Calculated properties

[LDA] monoclinic SrGe₂I₆ (space group C2/m) (remark: doubtful): orientationally averaged effective hole mass (harmonic average) = 0.850 mₑ
[LDA] tetragonal Y-Ag-Ga compound Y₂AgGa₉ (space group P4/mmm), point defect Vac_Y⁰, 24-site supercell, all Δμ = 0 relative to the elemental phases (remark: doubtful: it includes the strain energy of another functional's geometry): E_f = 3.17 eV
[r²SCAN+SOC] IrGaGe2 (space group Cmcm), (110) surface, 3.6 Å film (remark: doubtful): DOS within ~0.2 eV of EF = 0.343 states/eV per atom
[DD-r²SCANH] Ba2BiInSe5 (space group Cmc21), Ti substituting for Bi, 25% Ti: theoretical width of the largest electronic gap close to EF = 1.676 eV, theoretical energy gap between occupied and unoccupied states = 1.676 eV, total spin magnetic moment of the cell = 1 Bohr magnetons, maximum site-projected spin moment = 0.913 Bohr magnetons; vs measured: undoped Ba2BiInSe5 (Cmc21): band gap = 1.4 eV
[PET-OMAD-S (machine-learned potential)] monoclinic silver aluminum gallium sulfide (Ag₄AlGa₃S₈) (space group C2): formation energy from the elements = -0.58 eV/atom
[PET-OMat-S (machine-learned potential)] tetragonal strontium iridium silicide (SrIr₂Si₂) (space group I4/mmm) (remark: without LO-TO splitting): highest optical phonon frequency at Γ = 387 cm-1
[r²SCAN] (001) monoclinic SrTlO₂Br surface (space group P2₁/m), 16.4 Å slab: theoretical bandgap energy = 2.12 eV
[r²SCAN] tetragonal barium niobium oxide (BaNb₇O₉) (space group P4/mmm), point defect C_O (site 1 of 4), 1/18 substitution: DOS within ~0.4 eV of EF = 0.279 states/eV per atom
[OFR2] hexagonal scandium zirconium sulfide (Sc₂ZrS₃) (space group P6₃/mmc), point defect Vac_S⁰ (next to 3 Sc and 3 Zr), cell size N_atoms = 36: DOS within ~0.4 eV of EF = 0.511 states/eV per atom
[HSE06] tetragonal indium gallium aluminum arsenide (In₂Ga₂AlAs₅) (space group I4̄m2), (100) surface, 8.2 Å slab: theoretical bandgap energy = 1.59 eV
[LDA] RbK4CuSb2 (space group R-3m): me* = 0.16 mₑ
[TASK] (100) orthorhombic GaAlAsSb surface (space group Pmm2), 18.8 Å slab: theoretical bandgap energy = 1.32 eV
[r²SCAN+rVV10] tetragonal hafnium manganese phosphide (HfMn₂P₂) (space group I4/mmm) (remark: doubtful: it includes the strain energy of another functional's geometry): formation energy from the elements = -0.74 eV/atom
[HSE06] monoclinic CdZn₅S₅Se (space group Cm), point defect Vac_S⁰ (site 4 of 5), cell size N_atoms = 36: mean outward relaxation of the nearest neighbours around the defect = -0.203 angstrom, maximum host-atom displacement Δr_max = 0.610 angstrom
[r²SCAN] (100) orthorhombic MgCd₂SSe₂ surface (space group Cmc2₁), 18.9 Å slab: ionisation energy = 6.46 eV
[PBEsol] (110) tetragonal Ni-Cu-Al compound Ni₄CuAl₃ surface (space group P4/mmm), 4.1 Å slab (remark: doubtful): DOS within ~0.2 eV of EF = 0.611 states/eV per atom